Computed values

According to derived from G₀W₀@HSE06, K3VO4 [I-42m] has a widening of HSE06's gap by G0W0 of 1.27 eV. At the derived from G₀W₀@HSE06 level, KIO [Cmcm] shows a widening of HSE06's gap by G0W0 of 0.93 eV. At the derived from G₀W₀@HSE06 level, Ca₃AsCl₃ [No. 221] shows a widening of HSE06's gap by G0W0 of 1.37 eV. At the derived from spin-polarised G₀W₀@HSE06 level, SrCrHO₂ [No. 123] shows a widening of HSE06's gap by G0W0 of 0.42 eV.